1. CaNi3Sn4O12 (Im-3, no. 204): PBE+U average volume per atom 11.8 Å^3/atom
2. Ba6SnO8 (Fm-3m, no. 225), (001) biaxial strain, ε = -3%: DFT (PBEsol) average volume per atom 19.9 Å^3/atom
3. Zn8S3O2SeTe2 (Pmm2, no. 25): SevenNet-l3i5 (machine-learned potential) average volume per atom 20.5 Å^3/atom
4. Pd6NiAu (P4/mmm), spins ferromagnetic: DFT (PBEsol) average volume per atom 14.4 Å^3/atom